Simulation summary

compound; case; method; remark; energy (enthalpy) relative to AbbA BccB stacking [meV per unit cell]; interlayer spacing d (between the facing atomic planes) [Å]
parallel bilayer of GaS in AbbA AbbA stacking; 8 GPa out-of-plane compression, bottom-to-top site notation, anions capitalized; r2SCAN+rVV10; not checked against measurements; 388.13; 3.159
a parallel bilayer of GaSe midway between AbbA BccB and AbbA CaaC stacking; under a vertical pressure of 2 GPa, sites lettered from the bottom, anions in capitals; r2SCAN+rVV10; not checked against measurements; 30.52; 3.110